Computed values

* a-SiO2 (4.1 OH/nm²), reaction O-H* + MoCl5 → O-MoCl4* + HCl at a full inhibitor layer of benzoic acid (bound by PhCOOH + OH* → C7H5O2* + H2O; 3.4 per nm²), less one molecule per cell,, 1.45 nm² cell: r2SCAN+rVV10 (remark: one patch of a glass that a learned potential made; the slab has a lower form) Bader charge of the reacting O atom at the transition state -1.39 e, Bader charge of the reacting H atom at the transition state 0.47 e, Bader charge of the reacting Mo atom at the transition state 2.19 e, Bader charge of the reacting Cl atom at the transition state -0.40 e
* a-HfO2 (6.7 OH/nm²), reaction O-H* + ZnEt2 → O-ZnEt* + C2H6 (ZnEt2 = diethylzinc) at a full inhibitor layer of (dimethylamino)trimethylsilane (bound by SiMe3(NMe2) + H* → SiC3H9* + C2H7N; 2.5 per nm²), less one molecule per cell,, 1.19 nm² cell: r2SCAN+rVV10 (remark: one patch of a glass that a learned potential made) Bader charge of the reacting O atom at the transition state -1.33 e, Bader charge of the reacting H atom at the transition state 0.45 e, Bader charge of the reacting Zn atom at the transition state 0.97 e, Bader charge of the reacting C atom at the transition state -0.38 e